Computed values

We ran transition-state theory on optB88-vdW//r²SCAN+rVV10 on the reaction [C3H7O]* + HfCp(NMe2)3 → NMe2* + [C3H7O]Hf(C5H5)(NMe2)2 (HfCp(NMe2)3 = (cyclopentadienyl)tris(dimethylamido)hafnium) at a full inhibitor layer of isopropanol (bound by iPrOH + OH* → C3H7O* + H2O; 5.0 per nm²), less one molecule per cell, on amorphous HfO2 with 6.7 OH per 100 Å² of surface (1.19 nm² slab cell, gas phase at 10 Pa) (remark: not checked against measurements; from a constrained structure, not a true saddle; one patch of a glass that a learned potential made; the final products' energy is unknown; with estimated vibrations) and found that its common logarithm of the net per-site reaction rate in s⁻¹ at 150 °C, competition from other reactions ignored is -47.6, its common logarithm of the net per-site reaction rate in s⁻¹ at 250 °C, competition from other reactions ignored is -39.8 and its common logarithm of the net per-site reaction rate in s⁻¹ at 350 °C, competition from other reactions ignored is -34.6.
We ran transition-state theory on HSE06-D3(BJ)//r²SCAN+rVV10 on the reaction O-H* + SiH(NMe2)3 → O-Si(NMe2)3* + H2 (SiH(NMe2)3 = tris(dimethylamino)silane) on SiOCH model surface of methylated a-SiO2 (2.8 Si-CH3/nm², 1.4 OH/nm²) (1.45 nm² slab cell, gas phase at 10 Pa) (remark: r2SCAN+rVV10 missed its lab check on sticking probabilities; one patch of a glass that a learned potential made; the slab may have a lower form; with estimated vibrations) and found that its common logarithm of the net per-site reaction rate in s⁻¹ at 150 °C, competition from other reactions ignored is -14.8, its common logarithm of the net per-site reaction rate in s⁻¹ at 250 °C, competition from other reactions ignored is -12.6, its common logarithm of the net per-site reaction rate in s⁻¹ at 350 °C, competition from other reactions ignored is -11.1 and its common logarithm of the net per-site reaction rate in s⁻¹ at 450 °C, competition from other reactions ignored is -10.0.
When the reaction MoCp2H2 → MoH(C5H5)2* + H* (MoCp2H2 = bis(cyclopentadienyl)dihydridomolybdenum) at a full inhibitor layer of acetylacetone (enol) (bound by Hacac → C5H7O2* + ½ H2; 2.7 per nm²) on bare tungsten(110) (1.48 nm² slab cell, gas phase at 10 Pa) is calculated with transition-state theory on rev-vdW-DF2//r²SCAN+rVV10 (remark: not checked against measurements; a higher saddle may lie on the way; assumes that the H is carried off; from a constrained structure, not a true saddle; other bonds change too; the inhibitors move aside, over an unknown barrier; the top may be a constrained point on the way into the layer; with estimated vibrations), the common logarithm of the net per-site reaction rate in s⁻¹ at 150 °C, competition from other reactions ignored is -31.7, the common logarithm of the net per-site reaction rate in s⁻¹ at 250 °C, competition from other reactions ignored is -25.8 and the common logarithm of the net per-site reaction rate in s⁻¹ at 350 °C, competition from other reactions ignored is -21.8.
When the reaction [C5H7O2]* + Hf(NMe2)4 → NMe2* + [C5H7O2]Hf(NMe2)3 (Hf(NMe2)4 = tetrakis(dimethylamido)hafnium) at a full inhibitor layer of acetylacetone (enol) (bound by Hacac + NH2* → C5H7O2* + NH3; 3.4 per nm²), less one molecule per cell, on amorphous Si3N4 with 4.3 NH2 and 4.3 NH per 100 Å² of surface (1.16 nm² slab cell, gas phase at 10 Pa) is calculated with transition-state theory on ωB97M-V//r²SCAN+rVV10 (remark: not checked against measurements; from a constrained structure, not a true saddle; its edge-sharing tetrahedra may be unusually reactive; one patch of a glass that a learned potential made; the final products' energy is unknown; the slab has a lower form; with estimated vibrations), the common logarithm of the net per-site reaction rate in s⁻¹ at 150 °C, competition from other reactions ignored is -40.9, the common logarithm of the net per-site reaction rate in s⁻¹ at 250 °C, competition from other reactions ignored is -34.4 and the common logarithm of the net per-site reaction rate in s⁻¹ at 350 °C, competition from other reactions ignored is -29.9.
We ran transition-state theory on r²SCAN+rVV10 on the reaction [C2H5O]* + Ru(tmm)(CO)3 → [C2H5O]Ru(tmm)(CO)2* + CO (Ru(tmm)(CO)3 = tricarbonyl(trimethylenemethane)ruthenium) at a full inhibitor layer of ethanol (bound by EtOH → C2H5O* + ½ H2; 5.7 per nm²), less one molecule per cell, on bare ruthenium(0001) (1.57 nm² slab cell, gas phase at 10 Pa) (remark: not checked against measurements; from a constrained structure, not a true saddle; the top may be a constrained point on the way into the layer; with estimated vibrations) and found that its common logarithm of the net per-site reaction rate in s⁻¹ at 150 °C, competition from other reactions ignored is -1.8, its common logarithm of the net per-site reaction rate in s⁻¹ at 250 °C, competition from other reactions ignored is -1.8 and its common logarithm of the net per-site reaction rate in s⁻¹ at 350 °C, competition from other reactions ignored is -1.7.
We ran transition-state theory on HSE06-D3(BJ)//r²SCAN+rVV10 on the reaction [C6H13S]* + MoO2Cl2 → Cl* + [C6H13S]MoO2Cl at a full inhibitor layer of hexanethiol (bound by HexSH + OH* → C6H13S* + H2O; 4.5 per nm²), less one molecule per cell, on amorphous Al2O3 with 7.2 OH per 100 Å² of surface (1.11 nm² slab cell, gas phase at 10 Pa) (remark: not checked against measurements; from a constrained structure, not a true saddle; one patch of a glass that a learned potential made; the products lie above the transition state; the separated products may be too high; the slab has a lower form; the top may be a constrained point on the way into the layer; with estimated vibrations) and found that its common logarithm of the net per-site reaction rate in s⁻¹ at 250 °C, competition from other reactions ignored is -2.0, its common logarithm of the net per-site reaction rate in s⁻¹ at 400 °C, competition from other reactions ignored is -1.6 and its common logarithm of the net per-site reaction rate in s⁻¹ at 550 °C, competition from other reactions ignored is -1.3.
We ran transition-state theory on optB88-vdW//r²SCAN+rVV10 on the reaction HfCl4 → HfCl3* + Cl* at a full inhibitor layer of pivalic acid (bound by tBuCOOH → C5H9O2* + ½ H2; 3.4 per nm²), less one molecule per cell, on bare copper(111) (1.48 nm² slab cell, gas phase at 10 Pa) (remark: not checked against measurements; the inhibitors move aside, over an unknown barrier; the product can fall back, so it assumes a further step that takes 1 s; with estimated vibrations) and found that its common logarithm of the net per-site reaction rate in s⁻¹ at 150 °C, competition from other reactions ignored is -2.1, its common logarithm of the net per-site reaction rate in s⁻¹ at 250 °C, competition from other reactions ignored is -1.5 and its common logarithm of the net per-site reaction rate in s⁻¹ at 350 °C, competition from other reactions ignored is -1.1.